Q: What does PBE+D3(BJ) give for a sheet of Bi2Sb2SeTe5 [No. 6] (1-layer)?
A: The average nearest-neighbour interatomic distance is 2.960 Å, the thickness excluding van der Waals radii is 7.572 Å, the lattice parameter a is 4.260 Å and the b-axis length is 7.372 Å.

Q: What does PBEsol give for a (100)-oriented CoFeTe2 surface [No. 44] (d_slab = 3.9 Å) (remark: doubtful)?
A: The average nearest-neighbour interatomic distance is 2.451 Å, the slab thickness between the outermost nuclei is 3.400 Å and the shortest interatomic distance is 2.381 Å.